Calculated properties

DFT-r2SCAN run on a-InGaZnO4 (cooling rate 270 K/ps), O atom (bonded to 3 In and 1 Ga; 2.61 Å from the defect) at interstitial H (charge -1; as a hydroxyl; nearest metals Ga at 2.2 Å, In at 2.6 Å, In at 2.6 Å, Zn at 2.9 Å and In at 3.4 Å) (remark: not checked against measurements; a learned potential made the glass; it may ionize in a larger cell; metals trap two of the electrons, and in HSE06 such forms are almost never as stable as charge +1; without the cell's charged background, about 0.2 eV higher per unit of positive charge; with the core hole its sign may differ) finished: initial-state chemical shift of the O 1s binding energy from its mean in the defect-free film = 0.24 eV, initial-state chemical shift of the O 1s XPS binding energy from the same atom's defect-free value = -0.06 eV
DFT-r2SCAN run on non-crystalline In–Ga–Zn oxide with [In]:[Ga]:[Zn] = 1:1:2, O atom (bonded to 1 Ga and 3 Zn; 3.40 Å from the defect) at interstitial H (charge +1; as a hydroxyl; nearest metals Ga at 2.5 Å, Zn at 2.6 Å, Zn at 2.6 Å, Ga at 2.7 Å and In at 2.7 Å) (remark: not checked against measurements; a learned potential made the glass; without the cell's charged background, about 0.2 eV higher per unit of positive charge; with the core hole its sign may differ) finished: initial-state chemical shift of the O 1s binding energy from its mean in the defect-free film = -0.17 eV, initial-state chemical shift of the O 1s XPS binding energy from the same atom's defect-free value = 0.17 eV